First-principles data

* orthorhombic Al3B2As5 [Imm2]: rVV10 electron band mass 0.31 m0
* rhombohedral NaLi2MoF6 [R-3], +3% axial strain in the [0001] direction: r2SCAN wavenumber of the lowest-lying optical phonon at the Brillouin zone centre (negative if imaginary) 110.5 cm-1